Calculated properties

Task: estimate the HSE06 on r2SCAN geometries result for an O atom (bonded to 2 In, 1 Ga and 1 Zn; 3.91 Å from the defect) at interstitial H (charge +1; as a hydroxyl; nearest metals Zn at 2.3 Å, Zn at 2.4 Å, In at 2.5 Å, Ga at 2.7 Å and Ga at 3.4 Å) in low-density a-InGaZnO4 model with ρ = 5.53 g·cm⁻³ (remark: such values missed their lab check; a learned potential made the glass).
Answer: quadrupole coupling C_Q of ¹⁷O 3.58 MHz